gallium vacancy near the interface of Al2O3 with the As-terminated (001) surface of In0.5Ga0.5As, 2.4 Å into the In0.5Ga0.5As from interface 1, the upper As-terminated (001) face of In0.5Ga0.5As against Al2O3, at a site bonded to 4 As, Fermi level at the VBM of In0.5Ga0.5As, against α-Ga by DFT-HSE06 (remark: one site in one model; includes a wider rearrangement of the stack; the carrier is trapped on other atoms nearby; not converged with the cell's size; a hybrid's energy for a metal is a doubtful reference; not checked against measurements) => ΔEf, charge state -2 2.83 eV
O at an interstitial site in amorphous In-Ga oxide (In:Ga = 2:1 at. ratio), at a site where it rests at charge 0 as a peroxide ion, with O bonded to Ga at 2.14 Å, In at 2.24 Å, In at 2.44 Å, and O bonded to Ga at 2.05 Å, In at 2.23 Å, In at 2.40 Å, In at 2.63 Å, Fermi level at the conduction band minimum, against ½O2 by HSE06 (relaxed in HSE06) (remark: a learned potential made the glass; not checked against measurements, and a related check on crystals missed; one site in one model; a lower form of another sort isn't counted) => ΔEf (charge -1) 0.16 eV
O vacancy near the interface of amorphous Al2O3 on single-layer WSe2, 4.8 Å inside amorphous Al2O3 from interface 1, site coordinated by 3 Al, Fermi level at the valence band maximum of single-layer WSe2, relative to O2 molecules by HISS (remark: one site in one model; includes a wider rearrangement of the stack; a lower structure may be missing; not checked against measurements) => ΔEf, charge state +2 4.41 eV
interstitial O near the interface of SiO2 on Si(111), 5.6 Å into the amorphous SiO2 from interface 2, bonded to 2 Si at charge 0, bonded to 2 Si at charge -2, Fermi level at the VBM of Si, against O2 molecules by HISS (remark: one site in one model; the defect moves or rebonds away from this site; not checked against measurements) => ΔEf, charge state 0 1.46 eV, ΔEf, charge state -1 1.87 eV
SiH2Cl adsorbed on Si-terminated TaSi2(10-12) precovered with 3.9 N(CH3)2 per nm², 1.53 nm² cell by rev-vdW-DF2 (remark: this method missed its lab check on clean surfaces; the layer rearranges into a higher form than its reference, and a lower one may exist) => reaction energy to form it from the gases SiH4, HCl and H2 -1.15 eV, adsorption energy penalty vs. the clean surface (positive = weaker binding) 0.61 eV
phosphorus vacancy near the interface of HfO2 with the In-terminated (001) surface of InP, 8.0 Å into the InP from interface 1, the upper cation-terminated (001) face of InP against HfO2, at a site bonded to 4 In, Fermi level at the VBM of InP, against black P by HISS (remark: one site in one model; not converged with the cell's size; not checked against measurements) => ΔEf, charge state +3 1.05 eV, ΔEf, charge state +2 1.67 eV, ΔEf, charge state +1 1.94 eV
near-interfacial O_i defect in an a-HfO2/a-SiO2 stack, amorphous HfO2 layer, 3.4 Å away from interface 2, bonded to 2 oxygen when the charge is +2 and to 4 hafnium when it is -2, Fermi level at the top of the valence band of amorphous HfO2, with respect to O2 molecules by HISS (remark: one site in one model; includes a wider rearrangement of the stack; the defect moves or rebonds away from this site; not checked against measurements) => ΔEf, charge state -2 6.25 eV
F interstitial in amorphous In-Ga-Zn-O (In:Ga:Zn = 1:1:4), at a site where it rests at charge -1 as a fluoride ion, with F bonded to Zn at 2.10 Å, Zn at 2.19 Å, Zn at 2.24 Å, In at 2.49 Å, Fermi level at the conduction band minimum, against ½F2 by DD-PBE0 (remark: a learned potential made the glass; not checked against measurements; one site in one model; may include the glass's own relaxation; includes a lasting rearrangement of the glass) => ΔEf (charge -1) -3.88 eV
interstitial F in amorphous In-Ga-Zn oxide (In:Ga:Zn = 1:4:1), at a site where it rests at charge -1 as a fluoride ion, with F bonded to Ga at 1.90 Å, In at 2.19 Å, Fermi level at the conduction band minimum, against ½F2 by DD-PBE0 (remark: a learned potential made the glass; not checked against measurements; one site in one model; includes a lasting rearrangement of the glass) => ΔEf (charge -1) -4.35 eV
adsorbed CHCHCHCHC on Pt(111) by optB88-vdW//rev-vdW-DF2 (remark: the same calculation in rev-vdW-DF2 missed its lab check) => ΔE_form (ref. CH4(g) and H2(g)) 4.85 eV
CH3NC(CH2)NCH2 on Al/Cu-terminated θ-CuAl2(101) by r²SCAN+rVV10//rev-vdW-DF2 (remark: the same calculation in rev-vdW-DF2 missed its lab check) => reaction energy to form it from the gases CH4, NH3 and H2 4.48 eV
CH3O adsorbed on Mo(321) precovered with 2.7 CH2CHCH2 per nm², 1.11 nm² cell by RPBE//rev-vdW-DF2 (remark: the same calculation in rev-vdW-DF2 missed its lab check on clean surfaces; the layer rearranges into a higher form than its reference, and a lower one may exist) => reaction energy to form it from the gases CH4, H2O and H2 0.49 eV, adsorption energy penalty vs. the clean surface (positive = weaker binding) 0.66 eV